Calculated properties

cubic ZnSe, zinc-site lithium next to a vacant selenium site, charge state +1 by DFT (r2SCAN) (remark: such values missed their lab check, which had only other elements) => initial-state Se 3d BE shift vs. the perfect crystal (avg. of 3 atoms, 3.0 Å from defect center) -0.21 eV, initial-state Zn 2p BE shift vs. the perfect crystal (avg. of 3 atoms, 3.7 Å from defect center) 0.90 eV, initial-state Zn 2p BE shift vs. the perfect crystal (avg. of 6 atoms, 4.2 Å from defect center) 0.19 eV, initial-state Se 3d BE shift vs. the perfect crystal (avg. of 2 atoms, 4.2 Å from defect center) 0.47 eV, initial-state Zn 2p BE shift vs. the perfect crystal (avg. of 3 atoms, 4.9 Å from defect center) 0.07 eV, initial-state Se 3d BE shift vs. the perfect crystal (avg. of 3 atoms, 5.2 Å from defect center) 0.55 eV